Calculations on conduction electrons in Ba2 S5 Sc1 Y1 [Cmc2₁] with HSE06 with spin–orbit coupling yield a Seebeck coefficient at 900 K (doping 1e+18 per cm³) of -571 μV/K, a Seebeck coefficient at 900 K (doping 1e+19 per cm³) of -374 μV/K, a Seebeck coefficient at 900 K (doping 1e+20 per cm³) of -188 μV/K and a Seebeck coefficient at 900 K (doping 1e+21 per cm³) of -59 μV/K.
With r2SCAN with spin–orbit coupling, we obtain for conduction electrons in F1 Lu1 O3 Se1 [P2₁/m] a Seebeck coefficient at 900 K (doping 1e+18 per cm³) of -716 μV/K, a Seebeck coefficient at 900 K (doping 1e+19 per cm³) of -518 μV/K, a Seebeck coefficient at 900 K (doping 1e+20 per cm³) of -322 μV/K and a Seebeck coefficient at 900 K (doping 1e+21 per cm³) of -142 μV/K.
With r2SCAN with spin–orbit coupling, we obtain for conduction electrons in O12 Ti3 Y4 [P1̄] (remark: The electrons are so heavy that they may hop rather than move in bands, which the calculation assumes) a Seebeck coefficient at 900 K (doping 1e+18 per cm³) of -784 μV/K, a Seebeck coefficient at 900 K (doping 1e+19 per cm³) of -586 μV/K, a Seebeck coefficient at 900 K (doping 1e+20 per cm³) of -387 μV/K and a Seebeck coefficient at 900 K (doping 1e+21 per cm³) of -187 μV/K.
Calculations on valence-band holes in Cu3 Nb1 S1 Te3 [R3m] with r2SCAN with spin–orbit coupling (remark: The undoped crystal's own electrons and holes change the coefficient by 10 μV/K or more up to 10¹⁸ per cm³ at 900 K, and the second set's often at heavier doping and lower temperature too. Those values hang on the gap, and on giving electrons and holes the same relaxation time. r2SCAN usually makes a gap too narrow. HSE06 gives these bands a gap of 1.39 eV) yield a Seebeck coefficient at 900 K (doping 1e+18 per cm³) of 506 μV/K, a Seebeck coefficient at 900 K (doping 1e+19 per cm³) of 375 μV/K, a Seebeck coefficient at 900 K (doping 1e+20 per cm³) of 207 μV/K and a Seebeck coefficient at 900 K (doping 1e+21 per cm³) of 118 μV/K.
With r2SCAN with spin–orbit coupling, we obtain for holes in Ba5Bi2O2 [C2/m] (remark: The undoped crystal's own electrons and holes change the coefficient by 10 μV/K or more up to 10¹⁹ per cm³ at 900 K, and the second set's often at heavier doping and lower temperature too. Those values hang on the gap, and on giving electrons and holes the same relaxation time. r2SCAN usually makes a gap too narrow. HSE06 gives these bands a gap of 1.11 eV) a Seebeck coefficient at 900 K (doping 1e+18 per cm³) of 77 μV/K, a Seebeck coefficient at 900 K (doping 1e+19 per cm³) of 508 μV/K, a Seebeck coefficient at 900 K (doping 1e+20 per cm³) of 335 μV/K and a Seebeck coefficient at 900 K (doping 1e+21 per cm³) of 136 μV/K.
Calculations on conduction electrons in bromine(I) chloride [Cmcm] with r2SCAN with spin–orbit coupling yield a Seebeck coefficient at 900 K (doping 1e+18 per cm³) of -844 μV/K, a Seebeck coefficient at 900 K (doping 1e+19 per cm³) of -646 μV/K, a Seebeck coefficient at 900 K (doping 1e+20 per cm³) of -448 μV/K and a Seebeck coefficient at 900 K (doping 1e+21 per cm³) of -253 μV/K.
Calculations on conduction electrons in brushite (CaHPO₄·2H₂O) with r2SCAN with spin–orbit coupling yield a Seebeck coefficient at 900 K (doping 1e+18 per cm³) of -549 μV/K, a Seebeck coefficient at 900 K (doping 1e+19 per cm³) of -352 μV/K and a Seebeck coefficient at 900 K (doping 1e+20 per cm³) of -168 μV/K.
With HSE06 with spin–orbit coupling, we obtain for conduction electrons in In1 O6 P1 Zn2 [C2/c] a Seebeck coefficient at 900 K (doping 1e+18 per cm³) of -504 μV/K, a Seebeck coefficient at 900 K (doping 1e+19 per cm³) of -308 μV/K and a Seebeck coefficient at 900 K (doping 1e+20 per cm³) of -132 μV/K.
Calculations on conduction electrons in La3 O6 Sc1 [R3̄] with HSE06 with spin–orbit coupling yield a Seebeck coefficient at 900 K (doping 1e+18 per cm³) of -754 μV/K, a Seebeck coefficient at 900 K (doping 1e+19 per cm³) of -557 μV/K, a Seebeck coefficient at 900 K (doping 1e+20 per cm³) of -364 μV/K and a Seebeck coefficient at 900 K (doping 1e+21 per cm³) of -191 μV/K.
Calculations on conduction electrons in As1 In1 Te1 Zn1 [R3m] with r2SCAN with spin–orbit coupling (remark: The undoped crystal's own electrons and holes change the coefficient by 10 μV/K or more up to 10¹⁸ per cm³ at 900 K, and the second set's often at heavier doping and lower temperature too. Those values hang on the gap, and on giving electrons and holes the same relaxation time. r2SCAN usually makes a gap too narrow. HSE06 gives these bands a gap of 0.81 eV) yield a Seebeck coefficient at 900 K (doping 1e+18 per cm³) of -246 μV/K and a Seebeck coefficient at 900 K (doping 1e+19 per cm³) of -134 μV/K.
With HSE06 with spin–orbit coupling, we obtain for conduction electrons in Bi2 S2 Se1 [Immm] a Seebeck coefficient at 900 K (doping 1e+18 per cm³) of -93 μV/K, a Seebeck coefficient at 900 K (doping 1e+19 per cm³) of -264 μV/K, a Seebeck coefficient at 900 K (doping 1e+20 per cm³) of -192 μV/K and a Seebeck coefficient at 900 K (doping 1e+21 per cm³) of -74 μV/K.
With HSE06 with spin–orbit coupling, we obtain for valence-band holes in n = 2 Ruddlesden–Popper Ba₃Hf₂S₇ a Seebeck coefficient at 900 K (doping 1e+18 per cm³) of 769 μV/K, a Seebeck coefficient at 900 K (doping 1e+19 per cm³) of 573 μV/K, a Seebeck coefficient at 900 K (doping 1e+20 per cm³) of 378 μV/K and a Seebeck coefficient at 900 K (doping 1e+21 per cm³) of 198 μV/K.
With r2SCAN with spin–orbit coupling, we obtain for holes in Zr3Al4C6 [R-3m] (remark: The undoped crystal's own electrons and holes change the coefficient by 10 μV/K or more up to 10²¹ per cm³ at 300 K, up to 10²¹ at 600 K and up to 10²¹ at 900 K, and the second set's often at heavier doping and lower temperature too. Those values hang on the overlap, and on giving electrons and holes the same relaxation time. r2SCAN can close a real gap. HSE06 gives these bands no gap) a Seebeck coefficient at 900 K (doping 1e+18 per cm³) of 4 μV/K, a Seebeck coefficient at 900 K (doping 1e+19 per cm³) of 4 μV/K, a Seebeck coefficient at 900 K (doping 1e+20 per cm³) of 4 μV/K and a Seebeck coefficient at 900 K (doping 1e+21 per cm³) of 7 μV/K.
Calculations on valence-band holes in Ba4 O10 Sn3 [I4/mmm] with HSE06 with spin–orbit coupling yield a Seebeck coefficient at 900 K (doping 1e+18 per cm³) of 865 μV/K, a Seebeck coefficient at 900 K (doping 1e+19 per cm³) of 667 μV/K, a Seebeck coefficient at 900 K (doping 1e+20 per cm³) of 469 μV/K and a Seebeck coefficient at 900 K (doping 1e+21 per cm³) of 272 μV/K.
With r2SCAN with spin–orbit coupling, we obtain for holes in Ru2HfSi [Fm-3m] (remark: The undoped crystal's own electrons and holes change the coefficient by 10 μV/K or more up to 10¹⁹ per cm³ at 600 K and up to 10¹⁹ at 900 K, and the second set's often at heavier doping and lower temperature too. Those values hang on the gap, and on giving electrons and holes the same relaxation time. HSE06 gives these bands a gap of 0.80 eV) a Seebeck coefficient at 900 K (doping 1e+18 per cm³) of 109 μV/K, a Seebeck coefficient at 900 K (doping 1e+19 per cm³) of 137 μV/K and a Seebeck coefficient at 900 K (doping 1e+20 per cm³) of 140 μV/K.
With r2SCAN with spin–orbit coupling, we obtain for conduction electrons in Ag2 Cu2 S4 Ti1 [I4̄2m] a Seebeck coefficient at 900 K (doping 1e+18 per cm³) of -825 μV/K, a Seebeck coefficient at 900 K (doping 1e+19 per cm³) of -628 μV/K, a Seebeck coefficient at 900 K (doping 1e+20 per cm³) of -430 μV/K and a Seebeck coefficient at 900 K (doping 1e+21 per cm³) of -238 μV/K.
Calculations on electrons in Ba2Ta2O7 [Imma] with r2SCAN with spin–orbit coupling yield a Seebeck coefficient at 900 K (doping 1e+18 per cm³) of -637 μV/K, a Seebeck coefficient at 900 K (doping 1e+19 per cm³) of -440 μV/K, a Seebeck coefficient at 900 K (doping 1e+20 per cm³) of -252 μV/K and a Seebeck coefficient at 900 K (doping 1e+21 per cm³) of -103 μV/K.
With r2SCAN with spin–orbit coupling, we obtain for valence-band holes in Al3 Cs2 F12 Li1 [R3̄m] (remark: The holes are so heavy that they may hop rather than move in bands, which the calculation assumes) a Seebeck coefficient at 900 K (doping 1e+18 per cm³) of 927 μV/K, a Seebeck coefficient at 900 K (doping 1e+19 per cm³) of 729 μV/K, a Seebeck coefficient at 900 K (doping 1e+20 per cm³) of 530 μV/K and a Seebeck coefficient at 900 K (doping 1e+21 per cm³) of 332 μV/K.
Calculations on valence-band holes in Ag2 Ge1 Hg1 S2 Te2 [Fmm2] with r2SCAN with spin–orbit coupling (remark: The undoped crystal's own electrons and holes change the coefficient by 10 μV/K or more up to 10¹⁹ per cm³ at 300 K, up to 10²⁰ at 600 K and up to 10²⁰ at 900 K, and the second set's often at heavier doping and lower temperature too. Those values, of which some even have their sign reversed, hang on the overlap, and on giving electrons and holes the same relaxation time. r2SCAN can close a real gap. HSE06 gives these bands a gap of 0.43 eV) yield a Seebeck coefficient at 900 K (doping 1e+18 per cm³) of -45 μV/K, a Seebeck coefficient at 900 K (doping 1e+19 per cm³) of -24 μV/K, a Seebeck coefficient at 900 K (doping 1e+20 per cm³) of 148 μV/K and a Seebeck coefficient at 900 K (doping 1e+21 per cm³) of 120 μV/K.
With HSE06 with spin–orbit coupling, we obtain for valence-band holes in Ba2 Ge1 P2 [P2₁/c] a Seebeck coefficient at 900 K (doping 1e+18 per cm³) of 195 μV/K, a Seebeck coefficient at 900 K (doping 1e+19 per cm³) of 495 μV/K, a Seebeck coefficient at 900 K (doping 1e+20 per cm³) of 310 μV/K and a Seebeck coefficient at 900 K (doping 1e+21 per cm³) of 121 μV/K.
Calculations on valence-band holes in B1 Rb1 S2 [R3̄c] with r2SCAN with spin–orbit coupling yield a Seebeck coefficient at 900 K (doping 1e+18 per cm³) of 716 μV/K, a Seebeck coefficient at 900 K (doping 1e+19 per cm³) of 517 μV/K, a Seebeck coefficient at 900 K (doping 1e+20 per cm³) of 320 μV/K and a Seebeck coefficient at 900 K (doping 1e+21 per cm³) of 131 μV/K.
Calculations on conduction electrons in cubic strontium dichloride with r2SCAN with spin–orbit coupling yield a Seebeck coefficient at 900 K (doping 1e+18 per cm³) of -704 μV/K, a Seebeck coefficient at 900 K (doping 1e+19 per cm³) of -506 μV/K, a Seebeck coefficient at 900 K (doping 1e+20 per cm³) of -310 μV/K and a Seebeck coefficient at 900 K (doping 1e+21 per cm³) of -132 μV/K.
Calculations on electrons in KCa(CO3)F [P-6m2] with HSE06 with spin–orbit coupling yield a Seebeck coefficient at 900 K (doping 1e+18 per cm³) of -572 μV/K, a Seebeck coefficient at 900 K (doping 1e+19 per cm³) of -375 μV/K and a Seebeck coefficient at 900 K (doping 1e+20 per cm³) of -187 μV/K.
Calculations on conduction electrons in Cu2 Mg3 P4 Zn2 [P3̄m1] with HSE06 with spin–orbit coupling yield a Seebeck coefficient at 900 K (doping 1e+18 per cm³) of -10 μV/K, a Seebeck coefficient at 900 K (doping 1e+19 per cm³) of -33 μV/K, a Seebeck coefficient at 900 K (doping 1e+20 per cm³) of -156 μV/K and a Seebeck coefficient at 900 K (doping 1e+21 per cm³) of -73 μV/K.